Simulation summary

According to HSE06 ΔSCF on r2SCAN+rVV10 geometries, a surface Hf atom (bonded to 6 O, and to Cl of the adsorbate; 1.1 Å below the adsorbate-free surface's top heavy atom) beside reacted SiMe3Cl (split into C3H9Si (on O) and Cl (on Hf)) on hydroxylated monoclinic HfO2(001), with 7.6 bridging OH per nm² (coverage 0.95 per nm²) (remark: its lab check passed, but had no case like this; its calibration, in a metal, may not carry over; other products may be lower; less sure for a transition metal in a compound) has a Hf 4f7/2 core-level binding energy (CLBE, from the surface's pre-adsorption vacuum level, aligned to one measured peak) of 21.28 eV.

At the PBEsol ΔSCF on r2SCAN+rVV10 geometries level, a Hf atom (in C3H10HfNO2; bonded to 2 O and N, and to 2 O of the surface) of the adsorbed product of the step O-Hf(NEtMe)2(OH)* + H2O → O-Hf(NEtMe)(OH)2* + HNEtMe (earlier: Hf(NEtMe)4 binds at O-H and loses NEtMe as HNEtMe, then H2O replaces the grafted group's NEtMe with OH, releasing HNEtMe) on silanol-terminated SiO2 (α-cristobalite, (101) face) with 4.9 single ≡Si–OH sites per nm² (coverage 0.61 per nm²) (remark: its lab check passed, but had no case like this; its calibration, in a metal, may not carry over; the product may have lower forms; less sure for a transition metal in a compound) shows a Hf 4f7/2 core-level binding energy (CLBE, from the surface's pre-adsorption vacuum level, aligned to one measured peak) of 21.84 eV.